Simulation summary

N12-SX gives CdAl4As4Se (space group R3m, no. 160) a calculated smallest direct gap of 2.540 eV and a hole effective mass mh* harmonically averaged over directions of 0.322 m₀.
HISS predicts that the InGaNSb (100) surface (space group Pmn21, no. 31) (11.5 Å slab) has a calculated smallest direct gap of 1.101 eV.